Computed values

Calculations on Ru at the Σ3 symmetric tilt boundary with (111) boundary plane and [1-10] tilt axis in fcc Ir (1 solute atom per 0.77 nm²) with DFT (PBEsol) (remark: the same calculation in r2SCAN missed its lab check) yield a lowest segregation energy, referenced to a substitutional site in bulk Ir (negative values favour segregation) of -0.04 eV.